Simulation summary

With DFT-PBEsol, we obtain for tetragonal BaRuP (#129) a formation energy of -0.91 eV per atom.
Calculations on hexagonal Ta<sub>2</sub>V<sub>3</sub>Sn (#194) with MS-PBEl (remark: doubtful: it includes the strain energy of another functional's geometry) yield a formation energy of -0.08 eV per atom.
Calculations on orthorhombic Ti<sub>4</sub>Pd<sub>3</sub>Pt (#42) with mBEEF (remark: doubtful: it includes the strain energy of another functional's geometry) yield a formation energy of -0.76 eV per atom.
With DFT-HSE06, we obtain for orthorhombic AgCuIn<sub>2</sub>Te<sub>2</sub>S<sub>2</sub> (#42) (remark: doubtful: it includes the strain energy of another functional's geometry) a formation energy of -0.45 eV per atom.
With DFT-PBEsol, we obtain for monoclinic Y<sub>4</sub>Ag<sub>4</sub>SeS<sub>3</sub>Te<sub>4</sub> (#6) a formation energy of -1.15 eV per atom.
Calculations on monoclinic Ta<sub>3</sub>WB<sub>4</sub> (#8) with MACE-MPA-0 (machine-learned potential) yield a formation energy of -0.73 eV per atom.
With r2SCAN+SOC, we obtain for hexagonal CdZn<sub>2</sub>S<sub>2</sub>Se (#186) (remark: doubtful: it includes the strain energy of another functional's geometry) a formation energy of -0.87 eV per atom.
With DFT-PBEsol, we obtain for tetragonal NbIr<sub>5</sub>Ga<sub>4</sub> (#123) a formation energy of -0.46 eV per atom.
Calculations on orthorhombic YScO<sub>3</sub> (yttrium scandate) (#31) with DFT-r2SCAN yield a formation energy of -3.72 eV per atom.
With r2SCAN+D3(BJ), we obtain for cubic Ba<sub>3</sub>SiS<sub>5</sub> (#215) a formation energy of -1.99 eV per atom.
Calculations on tetragonal Mo<sub>2</sub>Rh<sub>12</sub>SnGe (#139) with vdW-DF3-opt1 yield a formation energy of -0.28 eV per atom.
Calculations on rhombohedral Sc<sub>4</sub>Pt<sub>2</sub>Ag (#166) with BEEF-vdW (remark: doubtful: it includes the strain energy of another functional's geometry) yield a formation energy of -0.74 eV per atom.
Calculations on hexagonal Ti<sub>4</sub>GeN<sub>3</sub> (#194) with DFT-HSE06 yield a formation energy of -1.56 eV per atom.
Calculations on monoclinic Ga<sub>3</sub>Al<sub>2</sub>N<sub>2</sub>SbP<sub>2</sub> (#8) with DFT-r2SCAN yield a formation energy of -0.43 eV per atom.
Calculations on rhombohedral MgHgZn<sub>2</sub>S<sub>4</sub> (#160) with DFT-r2SCAN yield a formation energy of -0.94 eV per atom.
Calculations on monoclinic Cd<sub>2</sub>Zn<sub>2</sub>Se<sub>3</sub>Te (#5) with rMS-RPBEl (remark: doubtful: it includes the strain energy of another functional's geometry) yield a formation energy of -0.53 eV per atom.
With DFT-PBEsol, we obtain for cubic BeSe<sub>2</sub> (#205) a formation energy of -0.33 eV per atom.
With DFT-r2SCAN, we obtain for Sr3Nb2O8 (R-3m) a formation energy of -3.19 eV per atom.
With mBEEF, we obtain for monoclinic Ta<sub>2</sub>Nb<sub>2</sub>C<sub>5</sub> (#8) (remark: doubtful: it includes the strain energy of another functional's geometry) a formation energy of -0.09 eV per atom.
Calculations on a nanosheet of rhombohedral ordered Sn<sub>0.5</sub>Ge<sub>0.5</sub>Te (#160) (number of layers: 1) with DFT-HSE06 (remark: doubtful: it includes the strain energy of another functional's geometry) yield a formation energy of -0.08 eV per atom.
Calculations on tetragonal InAl<sub>2</sub>P<sub>2</sub>As (#119) with BEEF-vdW (remark: doubtful: it includes the strain energy of another functional's geometry) yield a formation energy of -0.44 eV per atom.
Calculations on orthorhombic ordered MnP<sub>0.5</sub>As<sub>0.5</sub> (#31) with DFT (LDA) (remark: doubtful: it includes the strain energy of another functional's geometry) yield a formation energy of -0.50 eV per atom.
With DFT-HSE06, we obtain for trigonal PtAgBi<sub>2</sub> (#164) (remark: doubtful: it includes the strain energy of another functional's geometry) a formation energy of -0.22 eV per atom.
Calculations on rhombohedral ordered Ba<sub>0.5</sub>Sr<sub>0.5</sub>F (#166) with DFT-HSE06 (remark: doubtful: it includes the strain energy of another functional's geometry) yield a formation energy of -2.98 eV per atom.
Calculations on monoclinic Sr<sub>2</sub>Pd<sub>2</sub>Zn<sub>3</sub> (#12) with r2SCAN+D3(BJ)-ATM yield a formation energy of -0.52 eV per atom.
Calculations on monoclinic Zr<sub>4</sub>Fe<sub>2</sub>Pt<sub>2</sub>SbAs<sub>3</sub> (#5) with MS0 (remark: doubtful: it includes the strain energy of another functional's geometry) yield a formation energy of -0.89 eV per atom.
With r2SCAN+rVV10, we obtain for tetragonal Ca<sub>4</sub>Fe<sub>4</sub>P<sub>4</sub>C<sub>3</sub>N (#107) a formation energy of -0.50 eV per atom.
With DFT-PBEsol, we obtain for tetragonal SnZnHg<sub>2</sub>S<sub>4</sub> (#111) a formation energy of -0.30 eV per atom.
Calculations on Lu4Te3SO3 (C2) with DFT (LDA) (remark: doubtful: it includes the strain energy of another functional's geometry) yield a formation energy of -2.39 eV per atom.
Calculations on tetragonal Pt<sub>4</sub>Pd<sub>4</sub>Zn (#139) with DFT-r2SCAN yield a formation energy of -0.18 eV per atom.
Calculations on monoclinic Cu<sub>4</sub>Al (#11) with MACE-MPA-0 (machine-learned potential) yield a formation energy of -0.16 eV per atom.
Calculations on trigonal AgSbGa<sub>2</sub>S<sub>5</sub> (#156) with rev-vdW-DF2 yield a formation energy of -0.47 eV per atom.